LDA predicts that Cd4ZnTe5 (I-4) has a direction-averaged hole mass mh (harmonic mean) of 0.122 m_0.
PBEsol gives a (110)-oriented CrPd3Au surface (C2/c, no. 15) (8.6-Å-thick slab) (remark: not the ground state) a work function Φ of 4.9 eV.
r²SCAN predicts that the (11-20) surface of MgGa (P-6m2) (4.7 Å film) has a γ_surf of 0.7 J m⁻².
r²SCAN gives MgY2 (P4/mmm) an average DOS within approximately ±0.2 eV of the Fermi level of 1.276 states/eV per atom.
r²SCAN+D3(BJ)-ATM predicts that sulfur substituting for oxygen (S_O) (site 2 of 2) in 9R-barium ruthenium trioxide (R-3m, no. 166) (substitution level 1/18) has an average DOS within approximately ±0.4 eV of the Fermi level of 0.591 states/eV per atom.
HSE06 predicts that cobalt substituting for nickel (Co_Ni) in Hf2ZrNi (P4/mmm, no. 123) (substitution level 1/8) has an average DOS within approximately ±0.4 eV of the Fermi level of 0.755 states/eV per atom.
r²SCAN gives NbWRu2Co4 (P4mm, no. 99) a cell volume per atom of 12 Å^3/atom.
PBEsol gives zirconium substituting for scandium (Zr_Sc) (8-fold site) in Sc5Ge3 (P63/mcm, no. 193) (substitution level 1/20) an average DOS within approximately ±0.4 eV of the Fermi level of 0.697 states/eV per atom.